Q: What does r²SCAN give for Sn<sub>2</sub>TiPbO<sub>6</sub> (P4mm, tetragonal)?
A: The conduction-band effective mass is 0.41 mₑ.

Q: What does r2SCAN+D3(BJ) give for Sn<sub>3</sub>SiS<sub>4</sub>Se<sub>4</sub> (P2/m, monoclinic)?
A: The conduction-band effective mass is 0.38 mₑ.

Q: What does r²SCAN give for KCa2BiO5 (Immm)?
A: The conduction-band effective mass is 0.59 mₑ.

Task: estimate the sX-LDA result for Sb<sub>2</sub>Se<sub>2</sub>S (R3m, rhombohedral).
Answer: conduction-band effective mass 0.23 mₑ

Task: estimate the PBEsol result for MgZnS2 (Pmc21) (-1.2% uniaxial strain along [010]).
Answer: conduction-band effective mass 0.22 mₑ

Task: estimate the PBEsol result for delafossite ScCuO<sub>2</sub> (R-3m, rhombohedral) (+4.5% biaxial strain in the (11-20) plane, other dimensions held).
Answer: conduction-band effective mass 0.66 mₑ

Task: estimate the r²SCAN result for Sr<sub>4</sub>PBiO (I4mm, tetragonal).
Answer: conduction-band effective mass 0.27 mₑ

Task: estimate the LDA result for CaIn<sub>2</sub>PbCl<sub>6</sub> (R3, rhombohedral) (remark: doubtful).
Answer: conduction-band effective mass 1.29 mₑ

Task: estimate the r2SCAN+D4 result for C<sub>8</sub>H<sub>18</sub>As<sub>2</sub>O<sub>4</sub> (C2/m, monoclinic) (at 2 GPa).
Answer: conduction-band effective mass 3.01 mₑ

Task: estimate the rev-vdW-DF2 result for Cu<sub>2</sub>Bi<sub>2</sub>ZrO<sub>4</sub>Se<sub>2</sub> (I4/mmm, tetragonal).
Answer: conduction-band effective mass 0.19 mₑ

Q: What does vdW-DF-C09 give for FeNb2S6 (Cm) (+1.6% uniaxial strain along [010])?
A: The conduction-band effective mass is 0.51 mₑ.

Q: What does HSE06+D3(BJ) give for C<sub>6</sub>H<sub>8</sub>N<sub>2</sub>O<sub>3</sub> (C2/c, monoclinic) (at 1.5 GPa)?
A: The conduction-band effective mass is 3.00 mₑ.

Q: What does GLLB-SC give for HfAl2F8 (C2/m) (-1% biaxial strain in the (010) plane) (remark: doubtful)?
A: The conduction-band effective mass is 7.89 mₑ.

Q: What does LDA give for SiH3Br (Cmc21)?
A: The conduction-band effective mass is 0.52 mₑ.

Task: estimate the r2SCAN+D3(BJ) result for C<sub>4</sub>H<sub>9</sub>N<sub>5</sub> (C2/c, monoclinic) (-1% biaxial strain in the (001) plane).
Answer: conduction-band effective mass 3.91 mₑ

Task: estimate the r2SCAN+D3(BJ) result for WSSe (P-6m2, hexagonal).
Answer: conduction-band effective mass 0.42 mₑ

Task: estimate the rVV10 result for C<sub>12</sub>H<sub>12</sub>S<sub>4</sub> (P2<sub>1</sub>/c, monoclinic) (remark: doubtful: two programs disagree under rVV10).
Answer: conduction-band effective mass 3.49 mₑ

Task: estimate the r²SCAN result for LiNaTa2Se6 (Amm2).
Answer: conduction-band effective mass 0.78 mₑ

Q: What does rVV10 give for C<sub>18</sub>H<sub>14</sub>O<sub>2</sub>Se<sub>2</sub> (P-1, triclinic) (remark: doubtful)?
A: The conduction-band effective mass is 1.09 mₑ.

Q: What does r²SCAN give for MoO<sub>3</sub> (P6<sub>3</sub>, hexagonal)?
A: The conduction-band effective mass is 1.11 mₑ.

Q: What does MS0 give for NaLiHgTe<sub>2</sub> (I-4m2, tetragonal)?
A: The conduction-band effective mass is 0.07 mₑ.

Task: estimate the r²SCAN result for CdH<sub>12</sub>TeO<sub>9</sub> (R3, rhombohedral) (at 3 GPa).
Answer: conduction-band effective mass 1.65 mₑ

Q: What does HSE06 give for TlZnSbBr<sub>6</sub> (P312, trigonal) (on the lattice of TlCdSbBr6)?
A: The conduction-band effective mass is 0.72 mₑ.

Q: What does PBEsol give for scheelite LuNbO<sub>4</sub> (remark: doubtful)?
A: The conduction-band effective mass is 2.12 mₑ.